Simulation summary

According to RPBE, C segregated at the Σ9 (221)[1-10] symmetric tilt grain boundary in bcc Mo (one solute atom per 0.89 nm²) (remark: only its sign in r2SCAN was checked against measurements) has an effect of solute on work of separation, per solute atom, Rice-Wang (positive = cohesion-enhancing, negative = embrittling), ground-state solute site on either fracture surface of 0.50 eV.
At the DFT (r2SCAN) level, Ti at the Σ19(331)[1-10] STGB in fcc Cu (one solute atom per 1.11 nm²) (remark: only its sign was checked against measurements) shows an effect of solute on work of separation, per solute atom, Rice-Wang (positive = cohesion-enhancing, negative = embrittling), ground-state solute site on either fracture surface of 0.07 eV and a Δ(2γ_int), solute at its most stable site on either fracture surface of 0.01 J/m².
According to DFT-PBEsol, the P atom at the [1-210]-axis symmetric tilt grain boundary on the (10-13) plane of hcp Ru (one solute atom per 0.67 nm²) (remark: only its sign in r2SCAN was checked against measurements) has an effect of solute on work of separation, per solute atom, Rice-Wang (positive = cohesion-enhancing, negative = embrittling), ground-state solute site on either fracture surface of -2.00 eV.